At the MACE-MPA-0 (machine-learned potential) level, FeIr2Mg3 (P4/mmm) (remark: not the ground state) shows a single-crystal elastic constant C44 of 72.90 GPa and an isotropic Poisson ratio (VRH) of 0.354.
According to GFN1-xTB (tight binding), WMo3S8 (P-6m2) (remark: doubtful: it relaxed to a cell whose proportions differ from the given one's by over 8%) has an effective mass of electrons of 0.90 mₑ.
According to GGA-PBEsol, Cu3Sn (Pm-3m) has an enthalpy of formation of 0.02 eV/atom. In experiments on Cu3Sn (ε), the formation enthalpy is -30 kJ/mol.
According to GGA-PBEsol, Sb4AlP4As (I-4m2) has an electronic DOS in a window of about ±0.2 eV centered on the Fermi energy of 0.356 states/eV per atom.
According to Stillinger-Weber (force field), Cd4Zn2SeS3Te2 (C2) has a bulk modulus K of 62 GPa.
At the mTASK level, GaAl3As3Sb (Cm) shows a hole effective mass m_h* harmonically averaged over directions of 0.243 mₑ.
At the GGA-PBEsol level, In6As2Se3S (C2) shows an average distance d_avg from S to the 6 nearest atoms of 2.821 Å and an average distance d_avg from Se to the 6 nearest atoms of 2.887 Å.
According to HSE06+D3, GaBrI2 (P-1) (at 8 GPa) has a longest Br bond length in the first coordination shell of 2.280 Å and a volume strain ε_V of -34.87 %.
At the HSE level, MgAg2Al2 (C2/m) ((001) plane strained biaxially by +3.6%, remaining dimensions unchanged) (remark: without LO-TO splitting) shows a highest Γ-point phonon frequency of 270 1/cm.
At the LAK level, PdAgO2 (Pmmm) ((001) biaxial strain, ε = -2%) shows an electronic DOS in a window of about ±0.2 eV centered on the Fermi energy of 0.454 states/eV per atom, an average Fermi velocity of 3.132 10⁵ m/s, an E_strain of 6.013 meV/atom and a ⟨σ_∥⟩ (tension positive) of -3.066 GPa.
According to MACE-MPA-0 (machine-learned potential), CsRbCa2Sb2 (P4mm) has a lowest ω_opt(Γ) (< 0 if imaginary) of 49.18 1/cm.
According to r2SCAN+rVV10, CrSeTe (P3m1) has a mean atomic volume of 23.3 Å³/atom.